Relaxed structures from a DFT study of interstitial O near the interface of SiO2 on Si(110)

They can include metastable forms and reference structures, such as a clean host or a free molecule. Learned potentials proposed many of the starting structures, and made any amorphous part.

A periodic cell (H12O147Si304, charge -2), relaxed in HSE06:
463
Lattice="10.8886 11.5491 0 -10.8886 11.5491 0 -0.1241 0.8352 31.0585" pbc="T T T"
Si 1.514 4.13 0.505
Si -2.945 6.077 0.64
Si 1.469 7.99 0.648
Si -9.383 11.873 0.639
Si 1.368 11.956 0.58
Si 7.886 13.714 0.648
Si 1.533 15.633 0.55
Si -2.942 17.645 0.65
Si 2.845 6.094 0.665
Si -8.162 9.877 0.747
Si 2.677 9.984 0.712
Si -2.944 13.715 0.654
Si 2.862 17.596 0.697
Si 1.444 19.454 0.718
Si 8.043 9.94 0.815
Si -2.82 9.964 0.817
Si 2.894 13.725 0.8
Si -8.002 13.776 0.781
Si 6.665 8.047 0.864
Si -4.188 8.055 0.854
Si -4.267 11.785 0.87
Si 6.59 11.764 0.852
Si -4.206 15.686 0.878
Si 6.648 15.692 0.886
Si -1.397 2.213 2.434
Si 0.018 4.133 2.416
Si -1.371 6.062 2.444
Si 0.03 15.669 2.444
Si 0 0.309 2.502
Si -0.006 7.984 2.522
Si -1.368 13.741 2.459
Si -1.372 17.593 2.458
Si -1.343 9.936 2.635
Si 0.04 11.853 2.568
Si -0.015 19.515 2.576
Si -1.356 21.466 2.621
Si 4.053 6.061 2.69
Si -6.883 9.893 2.72
Si 3.959 9.919 2.69
Si 4.074 17.605 2.712
Si -5.493 8.002 2.781
Si 5.35 8.026 2.777
Si -5.554 11.823 2.79
Si 5.328 11.816 2.793
Si -6.844 13.78 2.799
Si 4.052 13.78 2.809
Si -5.497 15.695 2.797
Si 5.396 15.684 2.826
Si 1.277 4.142 4.461
Si -2.691 6.06 4.46
Si 1.287 7.981 4.515
Si -9.597 11.84 4.507
Si -2.705 13.763 4.453
Si 8.184 13.758 4.454
Si 1.285 15.684 4.481
Si -2.71 17.605 4.458
Si 1.296 19.521 4.546
Si 2.643 6.06 4.551
Si -4.058 7.982 4.61
Si 6.815 7.982 4.59
Si -8.255 9.904 4.592
Si -2.709 9.909 4.559
Si 2.628 9.911 4.593
Si 8.174 9.909 4.557
Si -4.068 11.835 4.588
Si 1.284 11.841 4.567
Si 6.817 11.832 4.582
Si -8.263 13.771 4.62
Si 2.633 13.763 4.634
Si -4.06 15.683 4.609
Si 6.849 15.691 4.617
Si 2.652 17.601 4.565
Si -1.387 2.205 6.415
Si -0.041 4.137 6.417
Si -1.388 6.065 6.428
Si -1.394 13.755 6.424
Si -0.042 15.684 6.428
Si -1.397 17.607 6.425
Si -0.035 0.281 6.452
Si 4.05 6.054 6.452
Si -5.466 7.975 6.495
Si -0.032 7.982 6.465
Si 5.422 7.978 6.488
Si -6.832 9.907 6.476
Si -1.386 9.908 6.494
Si 4.054 9.904 6.471
Si -5.465 11.836 6.482
Si -0.037 11.835 6.495
Si 5.422 11.834 6.479
Si -6.835 13.762 6.49
Si 4.059 13.764 6.497
Si -5.464 15.685 6.493
Si 5.436 15.682 6.498
Si 4.057 17.599 6.463
Si -0.038 19.524 6.479
Si -1.384 21.452 6.486
Si 1.338 4.132 8.343
Si 8.136 13.752 8.346
Si -2.755 6.059 8.355
Si 2.703 6.055 8.379
Si -4.119 7.979 8.421
Si 1.346 7.981 8.381
Si 6.77 7.977 8.413
Si -8.181 9.902 8.405
Si -2.758 9.901 8.401
Si 2.708 9.905 8.405
Si 8.13 9.902 8.394
Si -9.543 11.828 8.371
Si -4.116 11.83 8.403
Si 1.344 11.83 8.399
Si 6.773 11.829 8.398
Si -8.188 13.756 8.402
Si -2.756 13.756 8.353
Si 2.703 13.757 8.41
Si -4.116 15.679 8.41
Si 1.336 15.678 8.354
Si 6.78 15.68 8.413
Si -2.758 17.605 8.356
Si 2.705 17.598 8.386
Si 1.347 19.524 8.388
Si -1.382 2.2 10.262
Si -0.026 4.131 10.267
Si -1.384 6.059 10.27
Si 4.059 6.055 10.306
Si -5.468 7.976 10.349
Si -0.014 7.978 10.309
Si 5.421 7.978 10.342
Si -6.829 9.899 10.337
Si -1.38 9.898 10.308
Si 4.059 9.9 10.337
Si -10.91 11.823 10.291
Si -5.471 11.825 10.323
Si -0.022 11.823 10.313
Si 5.418 11.825 10.32
Si -1.385 13.749 10.272
Si -6.832 13.751 10.322
Si 4.057 13.752 10.328
Si -5.472 15.677 10.327
Si -0.027 15.678 10.276
Si 5.42 15.676 10.329
Si -1.385 17.605 10.27
Si 4.061 17.6 10.312
Si -0.015 19.524 10.312
Si -1.378 21.446 10.3
Si 1.333 4.133 12.194
Si -2.738 6.056 12.197
Si 2.7 6.054 12.221
Si 1.337 7.977 12.25
Si -2.727 9.894 12.234
Si 8.162 9.896 12.225
Si -9.554 11.813 12.223
Si -4.096 11.81 12.23
Si 1.332 11.813 12.239
Si 6.792 11.811 12.224
Si -8.208 13.747 12.225
Si -2.745 13.745 12.194
Si 2.681 13.745 12.231
Si 8.145 13.745 12.185
Si -4.098 15.676 12.233
Si 1.332 15.68 12.203
Si 6.792 15.676 12.234
Si -2.739 17.604 12.196
Si 2.7 17.6 12.226
Si 1.34 19.524 12.248
Si -4.1 7.982 12.272
Si 6.791 7.983 12.263
Si -8.186 9.898 12.265
Si 2.702 9.899 12.266
Si -1.358 2.191 14.077
Si -0.019 4.125 14.115
Si -1.383 6.06 14.112
Si 4.085 6.068 14.124
Si -5.463 11.818 14.143
Si 5.422 11.818 14.136
Si -6.812 13.73 14.112
Si -1.363 13.737 14.091
Si 4.073 13.729 14.118
Si -5.474 15.662 14.143
Si -0.022 15.668 14.124
Si 5.414 15.659 14.143
Si -1.382 17.605 14.111
Si 4.085 17.614 14.129
Si -0.016 23.362 14.148
Si -5.467 7.989 14.204
Si -0.013 7.973 14.188
Si 5.423 7.991 14.192
Si -6.844 9.899 14.214
Si -1.387 9.885 14.169
Si 4.041 9.898 14.216
Si -0.019 11.81 14.162
Si -0.013 19.52 14.181
Si -1.382 21.436 14.157
Si 1.472 4.104 15.942
Si -2.809 6.048 15.976
Si 2.725 6.066 16.025
Si -2.809 9.895 16.05
Si 8.082 9.898 16.033
Si 6.796 11.85 16.035
Si -2.669 13.744 16.022
Si 8.22 13.746 16.002
Si -4.093 15.636 16.041
Si 1.466 15.647 15.953
Si 6.796 15.637 16.039
Si -2.807 17.594 15.973
Si 2.721 17.607 16.027
Si -9.549 11.846 16.08
Si -4.095 11.847 16.051
Si 1.331 11.839 16.096
Si -8.105 13.713 16.052
Si 2.778 13.706 16.059
Si 1.306 19.509 16.147
Si -4.184 7.979 16.191
Si 1.299 7.961 16.159
Si 6.71 7.979 16.171
Si -8.213 9.892 16.162
Si 2.676 9.889 16.17
Si 0.188 4.188 17.844
Si -1.379 5.929 17.794
Si -1.377 17.473 17.792
Si -1.241 2.325 17.896
Si -1.241 13.869 17.922
Si 0.191 15.732 17.863
Si -1.46 21.51 17.929
Si 4.047 5.972 17.962
Si -0.21 7.951 18.013
Si -1.474 9.951 17.956
Si -5.42 11.785 17.996
Si -0.042 11.806 18.026
Si 5.473 11.784 17.978
Si -6.751 13.723 17.993
Si 4.137 13.718 17.994
Si -5.413 15.649 17.999
Si 5.474 15.643 17.996
Si 4.038 17.51 17.965
Si -0.211 19.503 17.986
Si -0.036 23.368 18.005
Si 5.304 7.928 18.146
Si -5.615 7.926 18.159
Si -6.899 9.972 18.153
Si 4.004 9.968 18.153
O -2.294 5.493 19.099
O -2.283 14.299 19.125
O 8.599 14.294 19.095
O -2.287 17.044 19.102
H -7.657 13.735 19.178
H 3.24 13.724 19.186
O 1.016 4.322 19.275
O 3.112 5.909 19.307
O -2.358 10.085 19.343
O 8.569 10.112 19.328
O -4.456 11.691 19.323
O 6.445 11.689 19.299
O 1.01 15.876 19.299
O 3.12 17.434 19.321
O -10.025 11.614 19.366
O 0.878 11.588 19.364
O -4.498 15.666 19.375
O 6.387 15.66 19.374
O 6.161 7.656 19.539
O -7.763 10.3 19.529
O 3.159 10.309 19.531
O -4.823 7.65 19.589
Si -2.917 4.118 19.691
Si -2.915 15.676 19.706
Si 1.919 5.307 20.203
Si 7.45 10.841 20.233
Si 1.917 16.861 20.224
Si 0.302 7.911 20.303
Si -9.132 10.668 20.334
Si 1.786 10.663 20.345
Si -3.462 10.825 20.259
Si 0.285 19.465 20.27
O 1.108 9.248 20.698
O 1.052 20.819 20.709
O 1.05 6.542 20.764
O 1.057 18.12 20.752
H -1.034 19.474 20.924
H -1.012 7.945 20.963
Si 6.204 8.138 21.082
Si -4.798 8.159 21.123
O -4.248 9.678 21.076
O 6.696 9.678 21.056
O -2.551 4.09 21.235
O -2.811 11.851 21.314
O 8.084 11.889 21.28
O -2.571 15.673 21.253
O 2.511 4.487 21.446
O 2.486 16.08 21.499
O -8.976 11.46 21.718
O 1.936 11.476 21.704
O 4.743 8.092 21.766
O -6.284 8.201 21.777
O -3.743 18.735 22.005
O -3.928 7.177 22.08
O -7.824 13.625 22.347
O -5.936 15.473 22.346
O 3.027 13.652 22.352
O 4.927 15.475 22.358
Si -7.531 15.204 22.517
Si 3.33 15.215 22.554
Si -2.164 4.575 22.707
Si -2.134 16.097 22.732
O -1.727 6.137 22.776
Si -3.184 12.333 22.817
Si 7.696 12.344 22.786
O -4.263 13.528 22.79
O 6.587 13.507 22.802
O -1.629 17.643 22.823
Si -8.836 12.513 22.935
Si 2.08 12.485 22.965
O -0.928 15.177 23.235
O -0.937 3.699 23.257
Si -2.81 7.239 23.281
Si -2.692 18.793 23.257
O 0.687 1.676 23.429
Si -6.474 8.327 23.385
Si 4.56 8.268 23.374
O -2.521 8.827 23.448
Si -4.796 14.927 23.377
Si 6.068 14.92 23.377
O -2.345 20.383 23.42
O -3.537 4.34 23.54
O 7.055 11.086 23.532
O 0.709 13.178 23.485
O -3.89 11.128 23.586
O -1.858 12.763 23.585
O 9.022 12.802 23.554
O -3.52 15.904 23.57
O -7.716 9.274 23.738
O 3.438 9.325 23.691
Si -0.7 2.27 23.98
O 2.945 4.006 24.047
O 4.155 6.821 23.995
O 5.985 8.77 23.988
O -5.103 8.906 24.015
Si -0.681 13.767 24.013
O 4.076 18.413 23.999
O 2.955 15.571 24.096
Si 7.329 9.648 24.172
Si -3.686 9.674 24.219
O 2.781 11.74 24.199
O -8.23 11.755 24.23
O 0.932 9.808 24.443
Si 2.425 10.185 24.645
O 0.765 21.606 24.612
Si -8.526 10.246 24.748
H 0.336 20.757 24.723
O -3.098 6.782 24.826
O -5.54 14.783 24.815
O 5.367 14.808 24.834
O -2.998 18.401 24.818
Si -6.983 15.312 25.34
H 0.273 10.496 25.354
Si 3.931 15.337 25.384
Si 3.609 6.66 25.518
Si 3.623 18.247 25.549
O -0.801 2.493 25.587
O 2.011 6.888 25.595
O -0.815 14.094 25.596
O 7.689 9.901 25.724
O 2.023 18.488 25.694
O -3.355 9.847 25.78
O -0.635 7.029 25.864
O -0.574 18.68 25.97
O -1.906 4.806 26.133
O 4.018 5.193 26.079
Si -2.114 6.409 26.065
O -0.203 11.117 26.106
O -1.851 16.429 26.122
O 4.062 16.794 26.091
Si -2.065 18.022 26.09
O 2.939 9.998 26.207
H 6.697 12.204 26.225
O -8.043 9.993 26.275
H -4.115 12.231 26.306
O -7.618 14.197 26.307
O 4.371 7.784 26.372
O -6.498 7.861 26.355
O 3.356 14.263 26.402
Si 0.782 6.975 26.635
Si 6.818 10.841 26.739
Si -1.465 3.391 26.766
Si -4.101 10.86 26.815
Si -1.469 14.993 26.765
Si 0.827 18.532 26.779
O 5.389 10.171 26.925
O -5.617 10.337 26.949
Si 4.09 9.245 27.017
Si -6.808 9.288 27.054
O 1.332 12.909 27.315
O -2.776 6.976 27.425
O 8.101 14.293 27.449
O -2.823 14.377 27.416
O -2.765 18.589 27.43
Si 0.295 11.684 27.489
O 0.887 5.665 27.569
O -9.495 12.807 27.591
O 0.931 8.181 27.666
Si -8.231 13.797 27.733
Si 2.589 13.771 27.738
O 0.91 17.248 27.711
O 1.02 19.801 27.75
O -0.438 3.549 28.011
O -0.493 15.174 28.03
O 7.518 10.86 28.195
O -3.445 10.79 28.283
O -1.103 12.048 28.276
O 9.892 11.999 28.376
O 2.16 3.584 28.498
O 1.065 10.622 28.491
O 2.12 15.101 28.537
O -1.188 20.955 28.545
Si 0.788 4.437 28.571
O -7.016 8.901 28.617
O 3.867 8.909 28.595
O -1.241 9.415 28.599
O -7.145 13.021 28.648
O -3.606 4.914 28.706
O 3.656 12.966 28.665
Si 0.762 15.949 28.657
O -3.543 16.521 28.735
Si -3.502 6.51 28.781
Si 0.358 9.204 28.754
Si -10.322 12.087 28.773
Si -3.468 14.924 28.793
Si 7.382 14.867 28.784
Si -3.487 18.114 28.789
O -4.992 7.14 28.883
O 5.901 7.16 28.872
Si -1.958 10.843 28.904
Si 8.941 10.791 28.896
O 5.874 14.321 28.856
O -4.993 14.417 28.88
Si 0.37 20.701 28.899
O 1.132 22.13 28.951
Si -6.134 8.003 29.639
Si 4.746 8.02 29.618
Si -6.097 13.618 29.72
Si 4.735 13.556 29.705
O 0.576 4.883 30.117
O -2.617 6.91 30.094
O -2.634 14.49 30.116
O 8.239 14.468 30.115
O -2.616 18.546 30.102
O -10.194 12.849 30.197
O 0.562 16.44 30.187
O 0.6 8.656 30.256
O 3.754 7.026 30.432
O 0.404 13.13 30.379
O 3.745 18.574 30.446
O 0.475 20.061 30.373
O 8.809 10.89 30.497
O -2.085 10.965 30.506
O 5.506 9.006 30.647
H 3.516 10.738 30.649
O 5.494 12.42 30.578
O -5.374 12.471 30.594
O -5.384 8.999 30.663
H -7.347 10.71 30.662
O -6.912 14.593 30.72
O 3.992 14.558 30.732
H -5.298 16.574 30.814
H 5.55 16.579 30.826
